Simulation summary

[HSE06-D3//r2SCAN+rVV10] Cl2 adsorbed on fluorinated wurtzite ZnO(10-10), with 11.9 F per nm², coverage 0.75 per nm², intact (remark: not checked against measurements; the surface is metastable, as it has a lower form): E_ad (negative values indicate attraction to the surface) = -0.31 eV
[r2SCAN+rVV10] SiH3(NiPr2)/CoSi2(111) adsorption system, bare substrate with Si-Co-Si trilayer termination, coverage 0.91 per nm², intact (remark: not checked against measurements; at best metastable, as a reacted form is lower in r2SCAN+rVV10): E_ad (negative values indicate attraction to the surface) = -0.75 eV
[RPBE-D3//r2SCAN+rVV10] Si(100)-(2×1) with one OH and one H on each dimer (OH all on the same side of the row) and adsorbed C2H2, coverage 0.85 per nm², intact (remark: not checked against measurements; at best metastable, as a reacted form is lower in r2SCAN+rVV10): E_ad (negative values indicate attraction to the surface) = -0.33 eV
[rev-vdW-DF2] CH3F adsorption on Ni-terminated δ-Ni2Si(100), axes ordered b < a < c (remark: this method missed its lab check): adsorption energy, with more negative values meaning stronger binding = -0.37 eV, E_form (ref. CH4(g), HF(g), H2(g)) = 0.74 eV